Simulation summary

Crystal  Symmetry  Case  Theory  Calculated bandgap [eV]  experiment
zinc-blende CdTe  #216  -  HSE  1.4  band gap 1.44 eV (298 K)
Zn2SeTe  #160  (11-20) surface, 4.1 Å thick  HSE  3.3  bulk ZnSe0.5Te0.5 (alloy, F-43m): band gap 2.12 eV
CaMg2Sb2  #164  (0001) surface, 14.9 Å thick  HSE06@PBE  1.9  -
GeSiO4  #65  (100) surface, 6.1 Å thick  WC  3.2  -